Relaxed structures from a DFT study of these cases:
- H2 adsorbed on a full inhibitor layer of 3-hexyne (bound by hexyne + H* → C6H11*; 2.8 per nm²) on wurtzite CoO(0001) with 5.7 bridging OH per nm² (a model of cobalt's native oxide)
- the reaction C6H11O* + H2 → C6H12O + H* at a full inhibitor layer of 3-hexyne (bound by hexyne + H* → C6H11*; 2.8 per nm²) on wurtzite CoO(0001) with 5.7 bridging OH per nm² (a model of cobalt's native oxide)

They can include metastable forms and reference structures, such as a clean host or a free molecule. Learned potentials proposed many of the starting structures, and made any amorphous part.

A slab (C18Co48H46O55), relaxed in r2SCAN+rVV10 with the first 40 atoms held:
167
Lattice="12.7368 0 0 -6.3684 11.0304 0 0 0 27.5" pbc="T T F"
H 1.754 0.906 6
H 8.122 0.905 6.001
H 0.161 3.662 6
H 6.529 3.664 6.001
H -1.429 6.42 6.001
H 4.937 6.42 6
H -3.023 9.176 6.001
H 3.343 9.178 6.001
O 1.616 0.842 6.953
O 7.983 0.842 6.953
O 4.662 0.851 7.036
O 11.029 0.853 7.035
O 0.023 3.598 6.952
O 3.07 3.609 7.035
O 6.391 3.6 6.953
O 9.437 3.61 7.036
O -1.568 6.356 6.953
O 1.477 6.366 7.036
O 4.799 6.357 6.953
O 7.845 6.368 7.035
O -3.161 9.113 6.953
O -0.115 9.124 7.035
O 3.206 9.114 6.953
O 6.253 9.126 7.036
Co -0.131 1.685 7.573
Co 6.238 1.686 7.574
Co -1.722 4.443 7.574
Co 4.645 4.444 7.574
Co -3.314 7.199 7.574
Co 3.053 7.201 7.574
Co -4.906 9.958 7.574
Co 1.46 9.959 7.574
Co 3.228 1.888 7.74
Co 9.595 1.89 7.74
Co 1.635 4.645 7.739
Co 8.002 4.647 7.74
Co 0.044 7.403 7.741
Co 6.411 7.405 7.739
Co -1.55 10.16 7.74
Co 4.818 10.162 7.739
O 6.321 1.83 9.528
O -0.091 1.889 9.511
O -1.675 4.647 9.524
O 4.779 4.558 9.511
O 3.164 7.27 9.516
O -3.215 7.365 9.531
O -4.856 10.134 9.501
O 1.556 10.065 9.507
O 3.23 1.798 9.681
O 9.529 1.889 9.691
O 1.629 4.57 9.697
O 7.947 4.668 9.709
O 0.041 7.328 9.724
O 6.378 7.429 9.707
O -1.526 10.093 9.702
O 4.767 10.181 9.693
Co 3.163 9.137 10.05
Co 7.915 0.886 10.12
Co 1.524 0.959 10.085
Co -0.08 3.732 10.14
Co -3.235 9.236 10.096
Co 6.354 3.655 10.215
Co 4.783 6.392 10.152
Co -1.636 6.462 10.248
Co 3.237 3.642 10.329
Co 4.805 0.9 10.407
Co 11.117 0.996 10.387
Co 9.529 3.733 10.375
Co 1.626 6.401 10.401
Co 7.965 6.515 10.403
Co 0.044 9.17 10.423
Co 6.352 9.275 10.4
O 7.957 0.683 12.018
O 1.454 0.98 11.983
O 3.214 8.925 11.955
O -3.341 9.312 11.999
O -0.103 3.779 12.071
O 4.885 6.241 12.066
O 6.447 3.563 12.154
O -1.633 6.465 12.197
O 3.335 3.585 12.285
O 9.494 3.711 12.346
O 4.815 0.866 12.394
O 11.06 1.037 12.379
O 1.682 6.309 12.415
O 7.914 6.588 12.41
O 0.133 9.133 12.415
O 6.261 9.375 12.391
Co -0.006 1.949 12.75
Co 6.508 1.726 12.849
Co 1.628 4.4 12.795
Co 3.355 7.211 12.837
Co -3.159 7.552 12.819
Co 1.853 9.985 12.784
Co 4.471 10.153 12.809
Co -4.805 10.271 12.816
Co 9.328 1.811 12.946
Co 4.937 4.517 12.892
Co -1.637 4.651 12.877
Co 7.878 4.675 12.91
Co 6.215 7.475 12.877
Co -1.64 9.992 12.876
Co 3.074 1.735 12.977
Co 0.033 7.243 12.982
H 3.139 10.357 13.949
O 1.378 2.772 14.004
O -2.212 8.635 14.145
O 2.529 0.25 14.23
O 4.713 7.691 14.181
O 7.869 1.969 14.256
H 7.798 2.803 14.748
H 0.021 4.325 14.658
H -1.546 8.197 14.701
H 5.354 3.276 14.822
H 4.601 8.457 14.756
H 1.512 2.586 14.939
C -1.016 4.526 14.926
O 7.524 4.679 14.861
O -0.421 6.808 14.881
H 11.158 2.463 14.955
H 3.04 4.345 14.977
C 5.175 4.342 15.018
H 4.72 1.146 15.079
C 6.358 5.043 15.309
C -1.219 5.862 15.278
C -3.289 10.962 15.425
C -1.708 3.355 15.589
H 9.948 3.516 15.642
H -3.074 6.876 15.582
H -4.248 9.101 15.599
H -6.029 10.899 15.634
C 3.841 4.661 15.659
C 4.25 0.473 15.801
H 3.727 5.743 15.752
H 7.029 7.002 15.756
H 6.982 0.242 15.954
H -0.083 9.653 16.052
C 6.399 6.239 16.225
C -2.367 6.275 16.165
C -4.132 10.005 16.211
H 5.409 6.666 16.366
H -2.908 5.389 16.49
C -5.509 10.582 16.543
C 0.059 10.588 16.602
H -0.074 2.866 16.932
H 3.67 2.89 16.904
C 5.078 0.165 17.005
C -1.153 3.034 16.977
C 3.596 3.976 17.005
H -1.405 8.014 17.047
H 6.603 9.841 17.047
H -3.617 9.704 17.125
H 0.946 0.421 17.199
H 11.12 2.138 17.397
H 2.6 4.216 17.387
H 7.989 5.391 17.442
C -1.887 7.089 17.366
H 0.679 10.375 17.477
H 5.27 1.081 17.58
C 7.006 5.841 17.575
H -1.326 3.865 17.665
H -1.821 10.518 17.679
H 4.327 4.295 17.751
H -1.165 6.525 17.96
H -2.731 7.346 18.008
H 6.374 5.119 18.094
H 7.113 6.719 18.214

A slab (C24Co48H56O56), relaxed in r2SCAN+rVV10 with the first 40 atoms held:
184
Lattice="12.7368 0 0 -6.3684 11.0304 0 0 0 27.5" pbc="T T F"
H 1.754 0.906 6
H 8.122 0.905 6.001
H 0.161 3.662 6
H 6.529 3.664 6.001
H -1.429 6.42 6.001
H 4.937 6.42 6
H -3.023 9.176 6.001
H 3.343 9.177 6.001
O 1.616 0.841 6.953
O 7.983 0.842 6.953
O 4.662 0.851 7.036
O 11.029 0.853 7.035
O 0.023 3.599 6.952
O 3.07 3.609 7.035
O 6.391 3.6 6.953
O 9.437 3.61 7.036
O -1.568 6.356 6.953
O 1.477 6.366 7.035
O 4.799 6.357 6.953
O 7.845 6.368 7.035
O -3.161 9.113 6.953
O -0.115 9.124 7.035
O 3.206 9.114 6.953
O 6.253 9.125 7.036
Co -0.131 1.685 7.573
Co 6.237 1.686 7.574
Co -1.722 4.443 7.574
Co 4.645 4.444 7.574
Co -3.314 7.199 7.574
Co 3.053 7.201 7.574
Co -4.906 9.958 7.574
Co 1.461 9.959 7.574
Co 3.227 1.888 7.74
Co 9.595 1.89 7.74
Co 1.635 4.645 7.739
Co 8.002 4.647 7.74
Co 0.044 7.403 7.741
Co 6.411 7.405 7.739
Co -1.549 10.16 7.74
Co 4.818 10.162 7.739
O 6.336 1.814 9.536
O -0.097 1.89 9.515
O -1.675 4.637 9.524
O 4.786 4.565 9.502
O 3.154 7.339 9.534
O -3.217 7.358 9.525
O 1.552 10.048 9.52
O -4.847 10.157 9.487
O 3.232 1.8 9.68
O 9.51 1.878 9.696
O 1.624 4.589 9.696
O 7.939 4.653 9.704
O 0.028 7.315 9.716
O 6.386 7.413 9.693
O -1.536 10.106 9.691
O 4.751 10.171 9.708
Co 1.524 0.972 10.094
Co -0.076 3.733 10.141
Co 4.765 6.411 10.113
Co -3.236 9.234 10.066
Co 7.912 0.853 10.167
Co 6.348 3.642 10.213
Co -1.645 6.453 10.247
Co 3.142 9.176 10.212
Co 3.237 3.652 10.299
Co 6.364 9.266 10.347
Co 4.805 0.903 10.414
Co 11.106 0.993 10.381
Co 9.525 3.727 10.362
Co 1.63 6.424 10.394
Co 7.968 6.498 10.391
Co 0.021 9.162 10.402
O 1.455 0.981 11.992
O 4.866 6.237 12.018
O -3.347 9.289 11.959
O 7.982 0.634 12.075
O -0.089 3.791 12.075
O 3.195 9.095 12.15
O 6.419 3.547 12.153
O 3.312 3.597 12.244
O -1.659 6.444 12.195
O 9.493 3.743 12.34
O 6.35 9.305 12.32
O 4.814 0.876 12.4
O 11.057 1.071 12.382
O 1.71 6.358 12.414
O 7.934 6.541 12.39
O -0.004 9.103 12.374
Co 6.513 1.712 12.846
Co 0.007 1.966 12.761
Co 1.634 4.439 12.782
Co 3.408 7.275 12.829
Co 6.248 7.419 12.847
Co -3.175 7.554 12.81
Co 4.674 10.187 12.838
Co -4.778 10.264 12.798
Co 9.328 1.858 12.889
Co 4.906 4.527 12.861
Co -1.626 4.641 12.893
Co 7.844 4.649 12.923
Co 0.018 7.222 12.936
Co -1.717 10.011 12.913
Co 3.081 1.768 12.978
Co 1.646 9.962 12.979
O 1.443 2.766 14.001
O 2.612 0.205 14.188
O 7.885 2.006 14.23
O 4.816 7.616 14.177
O -2.335 8.671 14.183
H 7.786 2.836 14.726
H 0.151 4.453 14.676
H -1.657 8.188 14.687
H 2.473 8.512 14.669
H 4.768 8.456 14.661
H 5.161 3.349 14.806
O -0.546 6.852 14.814
O 4.337 10.311 14.777
C -0.909 4.536 14.917
H 2.929 4.607 14.852
O 7.421 4.65 14.87
H 1.516 2.636 14.952
C 5.053 4.427 14.997
C 2.112 9.485 15.036
H -1.206 2.427 15.055
C -1.281 5.849 15.193
H 4.7 1.232 15.25
C 6.269 5.048 15.326
H -3.237 6.703 15.308
C 3.167 10.37 15.33
C 3.023 0.011 15.458
H 0.021 9.147 15.485
C -1.462 3.33 15.63
C 3.72 4.866 15.571
H 3.702 5.956 15.63
H 0.292 0.137 15.704
H 10.181 3.358 15.656
H -4.413 9.242 15.65
C 4.117 0.623 15.944
H 7.036 6.944 15.903
C -2.537 6.172 15.964
C 0.96 9.338 16.01
H 10.096 1.21 16.077
H 8.399 0.858 16.323
H 9.702 5.25 16.257
C 6.363 6.183 16.312
C -4.236 10.141 16.255
C 9.397 0.429 16.362
H 5.394 6.649 16.477
H 1.212 7.238 16.472
H 0.81 10.275 16.548
C -5.565 10.811 16.602
H 6.533 1.44 16.818
H 3.281 3.162 16.851
C 3.321 4.254 16.913
H -1.824 8.005 16.888
C -0.9 3.185 17.046
H 0.194 3.179 17.025
C 1.217 8.196 16.996
H 6.497 10.109 17.096
H 2.337 4.619 17.221
C -2.252 7.047 17.184
H -3.725 9.817 17.164
C 4.658 0.494 17.341
H 0.961 0.631 17.27
H -1.228 2.261 17.525
H 7.902 5.182 17.482
H 2.189 8.309 17.483
H -1.323 10.51 17.51
C 5.776 1.498 17.605
H 5.396 2.521 17.601
C 6.931 5.651 17.635
H -1.209 4.028 17.669
H 4.034 4.518 17.698
H -3.177 7.243 17.727
H 0.449 8.153 17.772
H 4.326 10.484 17.814
C 3.353 10.978 17.778
H -1.551 6.558 17.865
H 3.864 0.634 18.084
H 6.266 4.906 18.076
H 2.602 10.284 18.153
H 7.048 6.465 18.352
H 9.753 0.8 18.46
H 6.265 1.319 18.564

A slab (C18Co48H46O55), relaxed in r2SCAN+rVV10 with the first 40 atoms held:
167
Lattice="12.7368 0 0 -6.3684 11.0304 0 0 0 27.5" pbc="T T F"
H 1.754 0.906 6
H 8.122 0.905 6.001
H 0.161 3.662 6
H 6.529 3.664 6.001
H -1.429 6.42 6.001
H 4.937 6.42 6
H -3.023 9.176 6.001
H 3.343 9.177 6.001
O 1.616 0.841 6.953
O 7.983 0.842 6.953
O 4.662 0.851 7.036
O 11.029 0.853 7.035
O 0.023 3.599 6.952
O 3.07 3.609 7.035
O 6.391 3.6 6.953
O 9.437 3.61 7.036
O -1.568 6.356 6.953
O 1.477 6.366 7.035
O 4.799 6.357 6.953
O 7.845 6.368 7.035
O -3.161 9.113 6.953
O -0.115 9.124 7.035
O 3.206 9.114 6.953
O 6.253 9.125 7.036
Co -0.131 1.685 7.573
Co 6.237 1.686 7.574
Co -1.722 4.443 7.574
Co 4.645 4.444 7.574
Co -3.314 7.199 7.574
Co 3.053 7.201 7.574
Co -4.906 9.958 7.574
Co 1.461 9.959 7.574
Co 3.227 1.888 7.74
Co 9.595 1.89 7.74
Co 1.635 4.645 7.739
Co 8.002 4.647 7.74
Co 0.044 7.403 7.741
Co 6.411 7.405 7.739
Co -1.549 10.16 7.74
Co 4.818 10.162 7.739
O 6.324 1.822 9.53
O -0.082 1.888 9.515
O -1.672 4.614 9.528
O 4.79 4.583 9.504
O -3.226 7.342 9.53
O 3.147 7.358 9.544
O 1.537 10.04 9.512
O -4.855 10.152 9.492
O 3.23 1.808 9.681
O 9.52 1.873 9.686
O 1.626 4.595 9.697
O 7.943 4.649 9.706
O 0.009 7.287 9.714
O 6.377 7.408 9.695
O -1.572 10.102 9.689
O 4.743 10.166 9.703
Co 7.909 0.873 10.114
Co 1.531 0.964 10.107
Co 4.755 6.422 10.141
Co -3.26 9.213 10.094
Co -0.067 3.726 10.157
Co 6.347 3.651 10.216
Co 3.143 9.188 10.226
Co 3.243 3.664 10.297
Co -1.662 6.426 10.258
Co -0.025 9.135 10.345
Co 4.799 0.901 10.411
Co 11.116 0.986 10.376
Co 9.523 3.712 10.371
Co 1.626 6.427 10.401
Co 7.954 6.493 10.405
Co 6.35 9.262 10.358
O 8.033 0.618 12.017
O 1.501 0.975 12.011
O -3.371 9.235 11.986
O -0.057 3.796 12.093
O 4.819 6.258 12.05
O 6.43 3.53 12.154
O 3.332 3.619 12.242
O -1.68 6.387 12.205
O 3.25 9.175 12.2
O 9.483 3.68 12.342
O 6.33 9.309 12.319
O 4.856 0.871 12.382
O 11.103 1.095 12.354
O 1.706 6.377 12.42
O 7.892 6.529 12.406
O -0.124 9.029 12.367
Co 1.527 9.837 12.478
Co 6.559 1.691 12.826
Co 0.045 1.967 12.774
Co 1.658 4.453 12.803
Co -3.19 7.497 12.831
Co -4.797 10.247 12.792
Co 9.379 1.794 12.942
Co 4.932 4.536 12.866
Co -1.641 4.582 12.9
Co 7.863 4.632 12.919
Co 3.376 7.333 12.864
Co 6.206 7.437 12.876
Co 3.122 1.786 12.963
Co -0.02 7.153 12.978
Co -1.823 10.035 13.016
Co 4.727 10.258 13.02
O 1.507 2.754 14.021
O 2.811 0.11 14.108
O 7.909 1.876 14.233
O 4.759 7.687 14.205
O -2.316 8.566 14.211
H 4.722 8.564 14.636
H 4.65 10.373 14.611
H 0.02 4.233 14.701
H -1.618 8.117 14.716
H 7.813 2.686 14.76
H 5.228 3.31 14.8
C -1.025 4.418 14.949
O 7.492 4.549 14.859
H 3.007 4.716 14.871
O -0.469 6.71 14.864
H 11.213 2.336 15.047
H 1.534 2.679 14.98
C 5.126 4.387 14.999
H 5.003 1.013 15.065
C 6.352 5.004 15.296
C -1.265 5.758 15.258
C 3.209 0.003 15.405
H -3.14 6.755 15.481
C -1.719 3.254 15.623
H 9.931 3.382 15.601
C 3.808 4.799 15.622
H 0.522 0.497 15.688
C 4.376 0.528 15.816
H 7.234 6.865 15.786
H -4.456 9.416 15.759
H 3.835 5.858 15.882
C -2.449 6.17 16.097
C 6.479 6.194 16.209
H 5.548 6.749 16.281
C -4.136 10.323 16.286
H -2.994 5.286 16.422
C 1.02 0.17 16.605
H 6.961 0.982 16.649
H 3.362 2.891 16.561
C 3.389 3.953 16.824
H -1.53 7.935 16.968
H 5.992 2.377 17.11
H -0.163 2.923 17.099
C -1.25 3.025 17.06
C 4.925 0.49 17.216
H 1.327 1.052 17.172
H 2.398 4.25 17.181
H -3.643 10.005 17.207
H -6.09 10.658 17.195
C 6.194 1.329 17.345
C -2.022 7.019 17.295
H 11.049 2.118 17.482
H 7.85 5.132 17.528
H -1.22 10.487 17.512
C 6.933 5.719 17.595
H -1.523 3.87 17.697
H 4.092 4.063 17.652
H 4.177 0.849 17.934
H -1.326 6.475 17.937
H -2.894 7.294 17.89
H 6.169 5.096 18.063
H 7.116 6.574 18.247
H 6.6 1.282 18.357

A molecule (C6H12O), relaxed in r2SCAN+rVV10:
19
C6H12O
O 1.496 0.796 0.777
H -1.093 -1.004 -0.312
C 0.06 -1.676 -2.586
C 0.742 -0.782 -1.558
C -0.109 -0.551 -0.342
C 0.275 0.178 0.71
C -0.536 0.442 1.933
C -0.869 1.925 2.112
H -0.879 -1.232 -2.92
H -0.169 -2.653 -2.155
H 0.69 -1.832 -3.462
H 0.996 0.176 -2.036
H 1.701 -1.238 -1.273
H -1.45 -0.15 1.875
H 0.026 0.091 2.805
H -1.448 2.083 3.023
H -1.454 2.293 1.267
H 0.041 2.52 2.178
H 1.978 0.615 -0.037

A slab (C18Co48H46O55), relaxed in r2SCAN+rVV10 with the first 40 atoms held:
167
Lattice="12.7368 0 0 -6.3684 11.0304 0 0 0 27.5" pbc="T T F"
H 1.754 0.906 6
H 8.122 0.905 6.001
H 0.161 3.662 6
H 6.529 3.664 6.001
H -1.429 6.42 6.001
H 4.937 6.42 6
H -3.023 9.176 6.001
H 3.343 9.178 6.001
O 1.616 0.842 6.953
O 7.983 0.842 6.953
O 4.662 0.851 7.036
O 11.029 0.853 7.035
O 0.023 3.598 6.952
O 3.07 3.609 7.035
O 6.391 3.6 6.953
O 9.437 3.61 7.036
O -1.568 6.356 6.953
O 1.477 6.366 7.036
O 4.799 6.357 6.953
O 7.845 6.368 7.035
O -3.161 9.113 6.953
O -0.115 9.124 7.035
O 3.206 9.114 6.953
O 6.253 9.126 7.036
Co -0.131 1.685 7.573
Co 6.238 1.686 7.574
Co -1.722 4.443 7.574
Co 4.645 4.444 7.574
Co -3.314 7.199 7.574
Co 3.053 7.201 7.574
Co -4.906 9.958 7.574
Co 1.46 9.959 7.574
Co 3.228 1.888 7.74
Co 9.595 1.89 7.74
Co 1.635 4.645 7.739
Co 8.002 4.647 7.74
Co 0.044 7.403 7.741
Co 6.411 7.405 7.739
Co -1.55 10.16 7.74
Co 4.818 10.162 7.739
O 6.322 1.829 9.528
O -0.09 1.888 9.511
O -1.675 4.647 9.524
O 4.779 4.558 9.511
O 3.164 7.27 9.516
O -3.216 7.366 9.532
O -4.857 10.135 9.501
O 1.556 10.064 9.507
O 3.23 1.797 9.681
O 9.529 1.888 9.69
O 1.63 4.569 9.697
O 7.946 4.668 9.708
O 0.04 7.328 9.724
O 6.378 7.429 9.707
O -1.526 10.092 9.702
O 4.768 10.181 9.694
Co 3.163 9.137 10.05
Co 7.915 0.885 10.121
Co 1.524 0.959 10.088
Co -0.08 3.731 10.138
Co -3.236 9.237 10.096
Co 6.354 3.654 10.215
Co 4.783 6.391 10.151
Co -1.636 6.463 10.248
Co 3.236 3.641 10.329
Co 4.806 0.899 10.406
Co 11.117 0.996 10.386
Co 9.528 3.732 10.374
Co 1.625 6.401 10.4
Co 7.964 6.514 10.402
Co 0.044 9.17 10.424
Co 6.352 9.275 10.401
O 7.958 0.683 12.019
O 1.454 0.982 11.986
O 3.215 8.925 11.955
O -3.343 9.313 12
O -0.104 3.78 12.069
O 4.884 6.239 12.064
O 6.447 3.562 12.153
O -1.634 6.469 12.197
O 3.333 3.585 12.286
O 9.494 3.71 12.346
O 4.817 0.865 12.392
O 11.06 1.037 12.379
O 1.681 6.309 12.414
O 7.912 6.588 12.408
O 0.132 9.133 12.417
O 6.263 9.375 12.392
Co 6.509 1.726 12.85
Co -0.008 1.951 12.753
Co 1.626 4.4 12.795
Co 3.355 7.21 12.835
Co -3.163 7.553 12.819
Co 1.854 9.984 12.785
Co 4.473 10.153 12.808
Co -4.803 10.275 12.821
Co 9.329 1.81 12.947
Co 4.936 4.516 12.892
Co -1.637 4.654 12.872
Co 7.878 4.674 12.907
Co 6.214 7.474 12.876
Co -1.642 9.991 12.876
Co 3.077 1.736 12.974
Co 0.032 7.243 12.982
H 3.141 10.355 13.948
O 1.37 2.778 14.007
O -2.221 8.636 14.146
O 2.537 0.258 14.231
O 4.712 7.685 14.182
O 7.87 1.97 14.258
H 0.015 4.337 14.65
H 7.8 2.805 14.748
H -1.555 8.2 14.703
H 5.361 3.275 14.818
H 4.6 8.452 14.756
H 11.145 2.479 14.941
H 1.509 2.595 14.941
C -1.021 4.54 14.923
O 7.527 4.685 14.859
O -0.422 6.821 14.885
H 3.043 4.348 14.975
C 5.179 4.341 15.016
H 4.747 1.138 15.064
C 6.36 5.044 15.31
C -1.216 5.874 15.285
C -3.27 10.966 15.421
C -1.715 3.367 15.581
H 9.942 3.533 15.636
H -3.065 6.892 15.611
H -4.284 9.135 15.594
C 3.844 4.653 15.662
H -5.995 10.996 15.71
C 4.278 0.466 15.787
H 3.732 5.734 15.769
H 7.03 7.002 15.763
H 7.012 0.216 15.924
H -0.066 9.632 16.011
C 6.399 6.236 16.229
C -2.355 6.285 16.184
C -4.117 10.023 16.218
H 5.409 6.663 16.37
H -2.896 5.399 16.509
C -5.462 10.647 16.599
C 0.086 10.561 16.569
H -0.082 2.856 16.917
H 3.664 2.864 16.879
C 5.112 0.145 16.983
C -1.16 3.033 16.965
C 3.599 3.949 16.997
H -1.38 8.015 17.069
H -3.587 9.688 17.11
H 6.636 9.925 17.113
H 1.049 0.473 17.262
H 11.106 2.139 17.378
H 2.606 4.191 17.387
H 7.984 5.381 17.447
C -1.862 7.09 17.386
H 0.707 10.334 17.439
H 5.313 1.055 17.564
C 7.003 5.835 17.579
H -1.324 3.861 17.659
H 4.335 4.249 17.744
H -1.788 10.498 17.656
H -1.135 6.519 17.969
H -2.698 7.344 18.039
H 6.367 5.116 18.097
H 7.113 6.712 18.219
